{"formula": "orthorhombic PtV₄MnC₂", "sg": "Immm", "xc": "AM05", "remark": "doubtful: it includes the strain energy of another functional's geometry", "mixing enthalpy with respect to Immm V₅PtC₂ and Immm Mn₅PtC₂ [meV per atom]": -115.3}
{"formula": "Mn3V2PtC2", "sg": "Cm", "xc": "r2SCAN", "remark": "doubtful: the cell and its end members may not have kept one structure", "mixing enthalpy with respect to Immm V₅PtC₂ and Immm Mn₅PtC₂ [meV per atom]": -17.37}